First-principles data

- Ba2Al3Si (P-6m2): DFT (PBEsol) formation enthalpy -0.3 eV per atom
- Ba<sub>3</sub>Y<sub>4</sub>O<sub>9</sub> (R3): DFT-LDA (remark: doubtful: it includes the strain energy of another functional's geometry) formation enthalpy -3.5 eV per atom
- CaZnGa<sub>2</sub>Si (Imm2): AM05 (remark: doubtful: it includes the strain energy of another functional's geometry) formation enthalpy -0.3 eV per atom
- HfRuCoZn (F-43m): r2SCAN meta-GGA formation enthalpy -0.3 eV per atom
- Nb<sub>2</sub>FeMn (Fm-3m): MACE-MPA-0 (machine-learned potential) formation enthalpy -0.1 eV per atom
- Al<sub>6</sub>PSb<sub>5</sub> (Pmm2): r2SCAN meta-GGA formation enthalpy -0.3 eV per atom
- VPd<sub>2</sub>Au (P4/mmm): RPA@r2SCAN formation enthalpy -0.2 eV per atom
- LuSnSbTe<sub>4</sub> (R3m): HSE06 hybrid DFT (remark: doubtful: it includes the strain energy of another functional's geometry) formation enthalpy -0.7 eV per atom
- CaYPS (R3m): DFT-LDA formation enthalpy -2.0 eV per atom
- GePb<sub>3</sub>C<sub>3</sub>Sn (Amm2): r2SCAN meta-GGA formation enthalpy 1.2 eV per atom
- Ti<sub>4</sub>NbC<sub>4</sub> (I4/m): r2SCAN+SOC formation enthalpy -0.9 eV per atom
- AgCu (Pm-3m): RPA@r2SCAN formation enthalpy 0.1 eV per atom
- KTlIn<sub>2</sub>F<sub>4</sub> (Pm): DFT (PBEsol) formation enthalpy -1.9 eV per atom
- Zn<sub>3</sub>Si (P6<sub>3</sub>/mmc): HSE06 hybrid DFT formation enthalpy 0.3 eV per atom
- LuCu<sub>4</sub>Au (F-43m): r2SCAN meta-GGA formation enthalpy -0.4 eV per atom
- HfSi<sub>2</sub>GeSe<sub>8</sub> (Cmm2): SCAN (remark: doubtful: it includes the strain energy of another functional's geometry) formation enthalpy -0.3 eV per atom
- MgCuGaSe<sub>3</sub> (Cm): DFT (PBEsol) formation enthalpy -0.7 eV per atom
- Ti<sub>4</sub>PtZn (Cmmm): PET-OMAD-S (machine-learned potential) formation enthalpy -0.5 eV per atom
- Ti<sub>3</sub>Ir<sub>2</sub>ZnGaAl<sub>2</sub> (Amm2): DFT (PBEsol) formation enthalpy -0.6 eV per atom
- rock-salt magnesium selenide (Fm-3m): r2SCAN+D3(BJ) formation enthalpy -1.5 eV per atom; vs experiment: formation enthalpy = -272.3 kJ/mol (rocksalt, 298 K)
- Ti<sub>3</sub>NbC<sub>2</sub>N<sub>2</sub> (Pmm2): DFT (PBEsol) formation enthalpy -0.8 eV per atom
- BaSr<sub>2</sub>ZnSi<sub>2</sub>O<sub>8</sub> (P-3m1): r2SCAN+rVV10 formation enthalpy -3.1 eV per atom
- FeNiP (P4/nmm): RPA@PBEsol (remark: doubtful: it includes the strain energy of another functional's geometry) formation enthalpy -0.3 eV per atom
- RuCu<sub>3</sub>Al<sub>4</sub> (Cmmm): DFT (PBEsol) formation enthalpy -0.4 eV per atom
- Ir<sub>2</sub>TiAl<sub>4</sub> (R-3m): PET-OMAD-S (machine-learned potential) formation enthalpy -0.8 eV per atom
- Al<sub>3</sub>TiRh<sub>4</sub> (P4/mmm): PET-OMAD-S (machine-learned potential) formation enthalpy -1.1 eV per atom
- Sc<sub>2</sub>CdO<sub>4</sub> (R3m): MACE-MPA-0 (machine-learned potential) formation enthalpy -2.9 eV per atom
- Sc<sub>4</sub>InAl<sub>3</sub>N<sub>8</sub> (R3m): N12 formation enthalpy -1.2 eV per atom
- cupric oxide (P4<sub>2</sub>/mmc): DFT (PBEsol) formation enthalpy -0.6 eV per atom; vs experiment: CuO (C2/c): formation enthalpy = -157 kJ/mol (298 K)
- ordered In<sub>3</sub>Se<sub>0.5</sub>S<sub>1.5</sub> (Pm): PET-OMAD-S (machine-learned potential) formation enthalpy -0.4 eV per atom
- ZnCu<sub>3</sub>O<sub>4</sub> (Pm-3m): r2SCAN+D3(BJ) formation enthalpy -0.8 eV per atom
- Nb2RuNiSn2 (I-42d): MS1 (remark: doubtful: it includes the strain energy of another functional's geometry) formation enthalpy -0.4 eV per atom